Simulation summary

1. a-In-Zn-O (cation ratio In:Zn = 5:1), O atom (bonded to 3 In; 2.77 Å from the defect) at an O vacancy holding one H (charge +1; as H on metal; the missing O was bonded to 3 In and 1 Zn; nearest metals In at 2.0 Å, Zn at 2.5 Å, In at 2.6 Å, In at 2.8 Å and In at 3.0 Å): r2SCAN meta-GGA (remark: such values missed their lab check; a learned potential made the glass) electric quadrupole coupling constant C_Q of the O-17 nucleus 5.49 MHz, quadrupolar asymmetry parameter ηQ 0.53
2. hydrogenated a-SiCN containing 21 atom % H (Si₄₆N₃₂C₂₆H₂₈ supercell), one Kr atom, bottleneck ring of one model cell (11 Si, 5 C, 6 N), center-to-nearest-atom distance 1.73 Å in the undisturbed glass, minimum contact distance 2.34 Å (Kr···H): rev-vdW-DF2 on r2SCAN+rVV10 geometries (remark: not checked against measurements; the glass is a bond-switching model; counted from a lower form of the glass) activation energy for diffusion, from the most stable site to the top of the easiest path through the glass 1.42 eV
3. Co at the Ir(111)/α-quartz SiO₂(0001) coincidence interface with O-terminated SiO₂, solute coverage 1 atom per 0.83 nm², 13:4 coincidence cell, 13.9° rotation, SiO₂ strained -0.4% and -0.4%: r2SCAN meta-GGA (remark: not checked against measurements; an idealized interface, with no sites tried inside the SiO2; the partner has distorted) minimum segregation energy over all sites, relative to a substitutional site in bulk Ir (negative if bound) -0.85 eV
4. a-InGaZnO (In:Ga:Zn = 2:1:3), O atom (bonded to 1 In, 1 Ga and 1 Zn; 3.29 Å from the defect) at an O vacancy (charge 0; the missing O was bonded to 2 In, 1 Ga and 1 Zn; nearest metals Ga at 1.7 Å, In at 2.1 Å, In at 2.4 Å, Zn at 2.7 Å and Zn at 2.9 Å): LAK on r2SCAN geometries (remark: such values missed their lab check; a learned potential made the glass; it may ionize in a larger cell; the sign means little, as η is near 1) electric quadrupole coupling constant C_Q of the O-17 nucleus -3.59 MHz
5. cubic trimolybdenum silicide (Pm3̄n, no. 223), isolated 0.78 nm thick (110) slab, 9 atomic layers, Si-terminated on both sides, T = 300 K, transport along [001]: PBEsol + non-self-consistent spin-orbit coupling on rescaled r2SCAN geometries (remark: not checked against measurements) conductance per unit width in the ballistic limit 5.06 G₀/nm, Sharvin conductance per unit area 0.507 ×10¹⁵ S/m², ballistic conductance per unit area normalised by its bulk value 0.630, fraction of bulk conductivity at the same constant scattering time 0.357
6. RhAl (Pm-3m), Cu on Rh's site: RPBE (remark: not checked against measurements) formation energy above that of the most favorable Cu site, at the Rh-rich extreme where the formation energy of a native defect falls to zero 2.27 eV, formation energy above that of the most favorable Cu site, at the Al-rich extreme where the formation energy of a native defect falls to zero 0.00 eV, defect formation energy relative to the lowest-energy Cu site, with chemical potentials halfway between their extremes 0.76 eV
7. Cl atom loss from gaseous TiCl₄(PH₃) to form TiCl₃(PH₃): ωB97M-V//ωB97X-D3(BJ) (remark: not checked against measurements) bond dissociation energy at 0 K 3.05 eV
8. gas-phase reaction TaCl3(OiPr)2 → TaCl2(OiPr)2 + Cl: a collision-limit estimate on ωB97M(2)//PBE0-D3(BJ) (remark: not checked against measurements) upper bound on log10(k∞/s⁻¹) at 200 °C -27.7, upper bound on log10(k∞/s⁻¹) at 300 °C -19.8, upper bound on log10(k∞/s⁻¹) at 400 °C -14.2